Computed values

At the PW91 level, corundum-type In2O3 in R-3c (remark: doubtful) shows a hole conductivity effective mass (directional harmonic mean) of 1.689 mₑ.

At the SCAN level, rhombohedral KNbSe3 in R3m shows a hole conductivity effective mass (directional harmonic mean) of 0.523 mₑ.

At the mBJ level, Ba2PbSn3O9 in P4/mmm (at 2.5 GPa) (remark: doubtful) shows a hole conductivity effective mass (directional harmonic mean) of 1.742 mₑ.

According to DFT (r2SCAN), monoclinic Sn3Si3N8 in Pm (ε_biax = -1.2% in the (010) plane) (remark: doubtful) has a hole conductivity effective mass (directional harmonic mean) of 2.506 mₑ.

At the DFT-PBEsol level, GaAlN2 in P3m1 (+1.5% biaxial strain in the (0001) plane) shows a hole conductivity effective mass (directional harmonic mean) of 0.584 mₑ, a strain energy E_s of 6.460 meV/atom and a mean in-plane stress σ_∥ (positive = tensile) of 6.298 GPa.

According to DFT-PBE, monoclinic Ge3Si3N8 in C2 (uniaxial strain ε = -0.5% along [100]) (remark: doubtful) has a hole conductivity effective mass (directional harmonic mean) of 1.415 mₑ.

According to DFT-PBEsol, cubic CSiO4 in F-43m (remark: doubtful) has a hole conductivity effective mass (directional harmonic mean) of 1.422 mₑ.

At the SCAN level, trigonal lanthanum lutetium oxide in P3m1 (remark: doubtful) shows a hole conductivity effective mass (directional harmonic mean) of 1.244 mₑ.

According to DFT-PBEsol, InGaAl2Sb4 in Pm (-0.5% uniaxial strain along [001]) (remark: doubtful: the gap is so narrow that the bands may be inverted) has a hole conductivity effective mass (directional harmonic mean) of 0.089 mₑ.

At the DFT-PBEsol level, La2ScTaO7 in Cmmm shows a hole conductivity effective mass (directional harmonic mean) of 1.263 mₑ.

At the DFT (LDA) level, tetragonal Mg2CdHg2Te5 in I-4m2 (ε_biax = +3% in the (110) plane, all other strains zero) shows a hole conductivity effective mass (directional harmonic mean) of 0.104 mₑ, a strain energy E_s of 15.44 meV/atom and a mean in-plane stress σ_∥ (positive = tensile) of 2.378 GPa.

According to DFT-PBEsol, rhombohedral MgScGaO4 in R3m (ε_biax = -1.5% in the (0001) plane) (remark: doubtful) has a hole conductivity effective mass (directional harmonic mean) of 1.512 mₑ.